Calculated properties

Calculations on Mn3CrTa2 (R-3m) (120° spin configuration) with AM05 yield a magnetic moment of 0.00 μB per atom. With HSE, we obtain for GaRuFe (P1) a magnetic moment of 1.11 μB per atom. With LDA (VWN), we obtain for FeMnNbSc (P4_2/mmc) (+3% isotropic strain within the (001) plane) a magnetic moment of 0.07 μB per atom. With rSCAN, we obtain for V2CrB6 (P6/mmm) a magnetic moment of 0.16 μB per atom. Calculations on MnAuF6 (R-3) with TM yield a magnetic moment of 0.25 μB per atom. Calculations on MnIn2 (P4/mmm) with optPBE-vdW yield a magnetic moment of 0.75 μB per atom. Calculations on orthorhombic yttrium chromite with r²SCAN (remark: not the ground state) yield a magnetic moment of 0.60 μB per atom. Calculations on CuTiO3 (copper titanate) (Pnma) with GGA-PBEsol yield a magnetic moment of 0.20 μB per atom. With GGA-PBEsol, we obtain for Al3Co2 (I4/mmm) a magnetic moment of 0.20 μB per atom. Calculations on BiGd2O2 (I4/mmm) with GGA-PBEsol yield a magnetic moment of 2.79 μB per atom. With GGA-PBEsol, we obtain for NiCoFe5 (R3m) (+1.5% isotropic strain within the (10-10) plane) (remark: doubtful: the cells may be in different spin or electronic states, so their differences needn't come from the stated change) a magnetic moment of 0.71 μB per atom. Calculations on CrMo2HfN4 (P3m1) with HSE yield a magnetic moment of 0.31 μB per atom. With HSE03, we obtain for orthorhombic barium vanadium sulfide a magnetic moment of 0.20 μB per atom. Calculations on Ni4Pd3Fe (I4/mmm) with HSE yield a magnetic moment of 0.95 μB per atom. With vdW-DF-cx, we obtain for CoLa2CaO6 (R-3) a magnetic moment of 0.10 μB per atom. Calculations on ScNiSb (F-43m) (on the lattice of LuNiSb) with GGA-PBEsol yield a magnetic moment of 0.00 μB per atom.